formula & symmetry & theory & result \\
\hline
Li$_3$Mg$_2$RuO$_6$ & C2/m & r2SCAN & effective hole mass 14° away from the [10$\bar{1}$] direction 1.8 m_e; effective hole mass 15° away from the [101] direction 4.6 m_e; m$_h$* along b 6.3 m_e \\
K$_2$NaCu$_2$Cl$_6$ & C2/m & r²SCAN+rVV10 & nearest-neighbour Cu–Cl distance 2.17 Å; nearest-neighbour Na–Cl distance 2.73 Å; nearest-neighbour K–Cl distance 3.11 Å \\
LaGa$_3$SnS$_7$ & P2$_1$/c & r2SCAN & calculated VBM–CBM gap 2.55 eV \\
VMo2 & Cmcm & r2SCAN & B$_0$ 249 GPa \\
hexagonal TmFe6Sn6 & #191 & r2SCAN & resistivity–mean free path product along the worst axis 28.2 ×10⁻¹⁶ Ω m² \\
CaLa3Pd8 & R3m & r2SCAN & reflectance at a wavelength of 450 nm 51 %; reflectance at a wavelength of 550 nm 49 %; reflectance at a wavelength of 633 nm 55 %; reflectance at a wavelength of 650 nm 55 % \\
Ta5Mo & C2/m & r2SCAN & B$_0$ 212 GPa \\
Pd2Sn4Sb & R-3m & r2SCAN & B$_0$ 78 GPa \\
Fe$_2$Ni$_3$Rh$_4$ & C2/m & r2SCAN & electronic density of states at the Fermi level N(E$_F$) 0.87 per eV per atom \\
Sr2Pt2Ga & Immm & r2SCAN & resistivity–mean free path product along the worst axis 51.6 ×10⁻¹⁶ Ω m² \\
C$_8$H$_{10}$Cu$_2$I$_3$NO$_2$ & P$\bar{1}$ & r²SCAN+rVV10 & mean atoms-in-molecules (AIM) charge on N -1.34 e; mean atoms-in-molecules (AIM) charge on H 0.11 e; mean atoms-in-molecules (AIM) charge on Cu 0.33 e; mean atoms-in-molecules (AIM) charge on C 0.42 e; mean atoms-in-molecules (AIM) charge on O -1.19 e; mean atoms-in-molecules (AIM) charge on I -0.45 e \\
Tl3TiBr6 & P21/c & r²SCAN+U+rVV10 & local magnetic moment on Ti 0.89 μ_B \\
C$_{11}$H$_{16}$BrClNOPt & P$\bar{1}$ & r²SCAN+rVV10 shifted to the HSE06 gap & refractive index at 589 nm in a direction 55° from the b axis 1.75; principal index of refraction at λ = 589 nm with vibration direction 18° from c 1.86; refractive index at 589 nm in a direction 33° from the a axis 1.92 \\
Tl$_2$ScPaTe$_4$ & P2/m & r²SCAN+rVV10 & N_6s(E$_F$) of Tl in states/(eV·Tl atom) 0.004; N_6p(E$_F$) of Tl in states/(eV·Tl atom) 0.053; N_3d(E$_F$) of Sc in states/(eV·Sc atom) 0.78; N_6d(E$_F$) of Pa in states/(eV·Pa atom) 0.37; N_5f(E$_F$) of Pa in states/(eV·Pa atom) 1.13; N_5s(E$_F$) of Te in states/(eV·Te atom) 0.004 \\
Sr3CaH4Br4 & P4mm & r²SCAN+rVV10 & per-atom electron population of the occupied H(1s) states 1.7; occupied H 1s band center relative to the valence band maximum -0.84 eV; per-atom electron population of the occupied Br(4p) states 5.8; occupied Br 4p band center relative to the valence band maximum -2.12 eV \\
Y$_6$Cu$_2$C & P2$_1$/c & r2SCAN & heat of formation -0.23 eV/atom \\